Compound & Case & Theory & Remark & Initial-state Zn 1s binding-energy shift (relative to its element's mean in the defect-free film) [eV] & Initial-state Zn 1s binding-energy shift (relative to the same atom without the defect) [eV] \\
\hline
amorphous InGaZnO4 of low density (5.24 g/cm³) & Zn atom (bonded to 4 O; 3.11 Å from the defect) at an O vacancy holding two H (charge +2; as one H on metal and a hydroxyl; the missing O was bonded to 1 In, 1 Ga and 1 Zn; nearest metals Ga at 1.6 Å, Zn at 2.0 Å, Zn at 3.0 Å, In at 3.0 Å and In at 3.6 Å) & r2SCAN meta-GGA & not checked against measurements; a learned potential made the glass; without the cell's charged background, about 0.2 eV higher per unit of positive charge; with the core hole its sign may differ & 0.03 & 0.11 \\